Computed values

Within DD-PBE0 on HSE06 geometries, a Fe substitutional in cubic diamond (carbon) (charge +1, spin 1/2, about D2d symmetry, nucleus: C with 4 C at 1.54 to 1.55 Å, 2.96 Å from the atom with the most spin, mean of 12 alike) is found to have a carbon-13 contact hyperfine coupling of -1.15 MHz, a b(¹³C) (where A∥ = a + 2b) of 0.89 MHz and a ∫(ρ↑ − ρ↓) dV over the atom's Voronoi cell of -0.001 electrons.

Within PBEsol on HSE06 geometries, an Al-on-Si substitution neighboring a Mg-on-Si substitution in 4H-silicon carbide in No. 186 (4H polytype, charge -1, spin 1, on the hexagonal site of Si and the quasi-cubic site of Si, about Cs symmetry, nucleus: C with 3 Si at 1.85 to 1.86 Å and 1 Al at 1.99 Å, 3.01 Å from the atom with the most spin) is found to have a carbon-13 contact hyperfine coupling of 7.12 MHz, a b(¹³C) (where A∥ = a + 2b) of 3.93 MHz and a ∫(ρ↑ − ρ↓) dV over the atom's Voronoi cell of 0.079 electrons.